[DFT (r2SCAN)] ScPdPtGa in F-43m: interband contribution to ε_2 at 0.5 eV = 48, interband contribution to ε_2 at 0.75 eV = 61, interband contribution to ε_2 at 1 eV = 20, interband contribution to ε_2 at 1.25 eV = 15, interband contribution to ε_2 at 1.5 eV = 14, interband contribution to ε_2 at 2 eV = 8.1
[r2SCAN+U] Y8Cu7MgO20 in P1: 4d-projected electron count per Y site in the occupied bands = 1.2, centre of gravity of the occupied Y 4d states with respect to the top of the valence band = -3.08 eV, 3d-projected electron count per Cu site in the occupied bands = 9.2, centre of gravity of the occupied Cu 3d states with respect to the top of the valence band = -3.52 eV, 2p-projected electron count per O site in the occupied bands = 5.1, centre of gravity of the occupied O 2p states with respect to the top of the valence band = -2.49 eV
[DFT (r2SCAN)] CeAu3Al7 in R-3c (remark: metallic, and in good metals electrons carry most of the heat): bulk modulus divided by modulus of rigidity = 1.52, longitudinal elastic wave velocity (v_l) = 5.15 km s⁻¹, transverse wave speed c_T = 3.05 km s⁻¹, mean sound speed = 3.38 km s⁻¹, θ_D = 382 K, minimal lattice thermal conductivity (k_min) = 0.90 W/m·K
[DFT (r2SCAN)] MgRuSn4 in I4/mcm: shortest Mg–Ru bond length = 2.83 Å, shortest Ru–Sn bond length = 2.85 Å
[r2SCAN+rVV10] Y5SiTe5 in C2/m: calculated electronic band gap E_g with SOC included = 0.00 eV
[r2SCAN+rVV10] PrAgSb2 in P4/nmm: mean Bader atomic volume of praseodymium = 21.6 Å³, mean Bader atomic volume of silver = 20.1 Å³, mean Bader atomic volume of antimony = 30.6 Å³
[r2SCAN+rVV10] BiSb7Te12 in C2/m: hole effective mass along a = 0.099 m₀, hole effective mass along the b axis = 0.10 m₀, effective mass of holes along c* = 0.27 m₀
[DFT (r2SCAN)] NaLiYb2F8 in Cmcm: energy separation between the spin-up and spin-down valence-band maxima = 1.00 eV
[DFT (r2SCAN)] Sc3Zr3MnTe2 in P-62m: DOS(E_F) (with SOC) = 0.64 per eV per atom
[DFT (r2SCAN)] ScHf2Ni4Ge2Si2 in Immm: average volume per atom = 14.3 A^3/atom
[r2SCAN+rVV10] C2H2K2N8O5 in Pnna: 3p-projected electron count per K site in the occupied bands = 6.0, centre of gravity of the occupied K 3p states with respect to the top of the valence band = -11.82 eV, 2p-projected electron count per C site in the occupied bands = 1.9, centre of gravity of the occupied C 2p states with respect to the top of the valence band = -7.01 eV, 2p-projected electron count per O site in the occupied bands = 4.6, centre of gravity of the occupied O 2p states with respect to the top of the valence band = -3.69 eV
[DFT (r2SCAN)] W3Mn8Al in P3m1: nearest-neighbour Mn–Mn distance = 2.33 Å, shortest W–Mn bond length = 2.76 Å, nearest-neighbour W–W distance = 2.76 Å, shortest Mn–Al bond length = 2.80 Å